Formula & Space group & Theory & Result \\
\hline
Y2ScAl6 & P6/mmm & r2SCAN & mean Bader charge on yttrium atoms 1.39 e; mean Bader charge on scandium atoms 1.40 e; mean Bader charge on aluminum atoms -0.70 e \\
RuCoZrSi$_2$ & No. 119 & r2SCAN & mean Bader charge on zirconium atoms 1.75 e; mean Bader charge on cobalt atoms -0.50 e; mean Bader charge on ruthenium atoms -1.58 e; mean Bader charge on silicon atoms 0.16 e \\
Hf6CuP2 & P-62m & r2SCAN & mean Bader charge on hafnium atoms 0.97 e; mean Bader charge on copper atoms -1.85 e; mean Bader charge on phosphorus atoms -1.99 e \\
Sr5LaMg6 & Immm & r2SCAN & mean Bader charge on strontium atoms 1.14 e; mean Bader charge on lanthanum atoms 0.60 e; mean Bader charge on magnesium atoms -1.05 e \\
TaAgK$_2$Se$_4$ & No. 70 & r2SCAN+rVV10 & mean Bader charge on potassium atoms 0.84 e; mean Bader charge on silver atoms 0.21 e; mean Bader charge on tantalum atoms 1.76 e; mean Bader charge on selenium atoms -0.91 e \\
NpY$_2$N$_4$ & No. 55 & r2SCAN & mean Bader charge on yttrium atoms 2.02 e; mean Bader charge on neptunium atoms 2.34 e; mean Bader charge on nitrogen atoms -1.59 e \\
Y3Ga4Si2 & C2/m & r2SCAN & mean Bader charge on yttrium atoms 1.60 e; mean Bader charge on gallium atoms -0.72 e; mean Bader charge on silicon atoms -0.97 e \\
Fr6H5I & C2/m & r2SCAN+rVV10 & mean Bader charge on francium atoms 0.77 e; mean Bader charge on hydrogen atoms -0.76 e; mean Bader charge on iodine atoms -0.80 e \\